- PaKCs2F8 (I-4m2): DFT (r2SCAN) nearest neighbours (Pa–F) 2.22 Å, nearest neighbours (K–F) 2.86 Å, nearest neighbours (Cs–F) 2.92 Å
- GaPdSc (P6_3/mmc): DFT (r2SCAN) nearest neighbours (Pd–Ga) 2.54 Å, nearest neighbours (Sc–Pd) 2.97 Å
- Co2Zr2Y (I4/mmm): DFT (r2SCAN) nearest neighbours (Co–Co) 2.19 Å, nearest neighbours (Zr–Co) 2.62 Å, nearest neighbours (Y–Co) 3.30 Å
- Ti4Am3YO12 (P1): r2SCAN+U nearest neighbours (Ti–O) 1.96 Å, nearest neighbours (Y–O) 2.26 Å, nearest neighbours (Am–O) 2.42 Å
- ScCe2Rb3S6 (C2/m): r2SCAN+rVV10 nearest neighbours (Sc–S) 2.66 Å, nearest neighbours (Ce–S) 2.86 Å, nearest neighbours (Rb–S) 3.27 Å
- ScRuRhSi2 (I-4m2): DFT (r2SCAN) nearest neighbours (Rh–Si) 2.35 Å, nearest neighbours (Ru–Si) 2.35 Å, nearest neighbours (Sc–Si) 3.09 Å
- Rh4FeMn3 (Pmmm): DFT (r2SCAN) nearest neighbours (Fe–Rh) 2.59 Å, nearest neighbours (Mn–Rh) 2.62 Å
- CaSnS3 (R-3): DFT (r2SCAN) nearest neighbours (Sn–S) 2.55 Å, nearest neighbours (Ca–S) 2.77 Å
- Tl2ZrB2O6 (R-3m): r2SCAN+rVV10 nearest neighbours (B–O) 1.37 Å, nearest neighbours (Zr–O) 2.09 Å, nearest neighbours (Tl–O) 2.87 Å
- Pb5Ti5O14 (P1): r2SCAN+U nearest neighbours (Ti–O) 1.73 Å, nearest neighbours (Pb–O) 2.43 Å
- AlGaZn2Sr (Imm2): DFT (r2SCAN) nearest neighbours (Zn–Ga) 2.56 Å, nearest neighbours (Zn–Zn) 2.59 Å, nearest neighbours (Zn–Al) 2.60 Å, nearest neighbours (Sr–Ga) 3.28 Å
- Ag2Cs3Br2Cl3 (I4/mmm): r2SCAN+rVV10 nearest neighbours (Ag–Cl) 2.50 Å, nearest neighbours (Ag–Br) 2.77 Å, nearest neighbours (Cs–Cl) 3.28 Å
- Mn3V13 (Amm2): DFT (r2SCAN) nearest neighbours (V–Mn) 2.53 Å
- TiCo2Ge (P6_3/mmc): DFT (r2SCAN) nearest neighbours (Co–Co) 2.34 Å, nearest neighbours (Co–Ge) 2.41 Å, nearest neighbours (Co–Ti) 2.57 Å
- RhMnTiHf (F-43m): DFT (r2SCAN) nearest neighbours (Hf–Mn) 2.70 Å, nearest neighbours (Hf–Rh) 2.70 Å, nearest neighbours (Ti–Mn) 2.70 Å
- HgInTeI (P3m1): r2SCAN+rVV10 nearest neighbours (Hg–In) 2.66 Å, nearest neighbours (In–Te) 2.84 Å, nearest neighbours (Hg–I) 3.02 Å
- Ca2Mg2Zn (R-3m): DFT (r2SCAN) nearest neighbours (Mg–Zn) 2.77 Å, nearest neighbours (Ca–Zn) 3.21 Å
- In5Te3 (Cmcm): r2SCAN+rVV10 nearest neighbours (In–Te) 3.04 Å
- CsB3S5 (P2_12_12_1): DFT (r2SCAN) nearest neighbours (B–S) 1.79 Å, nearest neighbours (Cs–S) 3.57 Å
- CoGeRuO6 (P-31c): r2SCAN+U nearest neighbours (Ge–O) 1.89 Å, nearest neighbours (Ru–O) 1.92 Å, nearest neighbours (Co–O) 2.09 Å
- SnTiKCl6 (C2/c): r2SCAN+U+rVV10 nearest neighbours (Ti–Cl) 2.42 Å, nearest neighbours (Sn–Cl) 2.76 Å, nearest neighbours (K–Cl) 3.07 Å
- CaBaAsH (P6_3mc): r2SCAN+rVV10 nearest neighbours (Ca–H) 2.28 Å, nearest neighbours (Ba–H) 2.85 Å, nearest neighbours (Ca–As) 2.87 Å
- MnSO4 (Pnma): r2SCAN+U nearest neighbours (S–O) 1.47 Å, nearest neighbours (Mn–O) 2.09 Å
- NpMnKO6 (P312): DFT (r2SCAN) nearest neighbours (Mn–O) 1.90 Å, nearest neighbours (Np–O) 2.01 Å, nearest neighbours (K–O) 2.74 Å